Simulation summary

Y3Sc2In2N7 in I4/mmm was studied in TM (remark: doubtful: it includes the strain energy of another functional's geometry), where its formation energy equals -1.28 eV per atom.
carbon bisulfide (CS2) in Cmce was studied in DFT (r2SCAN), where its mean electron effective mass equals 1.53 electron masses.
BaTi2O5 in Pnma (+1.5% biaxial strain in the (100) plane) was studied in rigid-ion Morse (force field), where its energy relative to the unstrained cell equals 3.432 meV/atom and its mean in-plane stress, positive in tension equals 2.609 GPa.
Within r2SCAN+rVV10, SnTe2 in P63mc is found to have a density of 6.496 g/cm³, a mean distance to the nearest neighbour of 2.969 Å, a lattice constant a of 4.159 Å, a lattice constant c of 12.76 Å and a mean distance from the Sn site to its 6 nearest neighbours of 2.971 Å.
Within RPA@r2SCAN, lithium orthoantimonate (Li3SbO4) in I4/mmm is found to have a formation energy of -1.99 eV per atom.
Within MN12-SX, Nb2MoReSe8 in P3m1 (-1% biaxial strain in the (0001) plane) is found to have a computed band gap of 0.00 eV.
Within r2SCAN+rVV10, C4H8N10O8 in P-1 (+0.8% equibiaxial strain in (010)) is found to have a computed smallest direct gap of 2.919 eV.
Within HSE06+D3(BJ), C18H12N2S2 in P-1 (under 4 GPa pressure) (remark: doubtful: the result may owe much to the strain of another method's geometry) is found to have a computed band gap of 0.00 eV.